Calculated properties

compound	system	theory	remark	result
Mg on the Al site at the 180° domain boundary on the (21-30) plane in wurtzite AlN	IDB* wall with one kink per 2.5 unit cells, moving by kink propagation, q = -1, wall area per defect 82 Å²	LDA on r2SCAN+rVV10 geometries	not checked against measurements; uncorrected for its images' field, which can attract the wall	barrier for the wall to step through the defect (easier direction) 0.859 eV; barrier for the wall to step through the defect (harder direction) 0.867 eV; highest overall climb for the wall to pass the defect (easier direction) 1.072 eV; highest overall climb for the wall to pass the defect (harder direction) 1.139 eV
dissociative electron attachment to gas-phase PH2Br yielding H⁻ and PHBr	-	PBE0-D3(BJ)//ωB97X-D3(BJ)	not checked against measurements	thermochemical threshold energy at 0 K 2.54 eV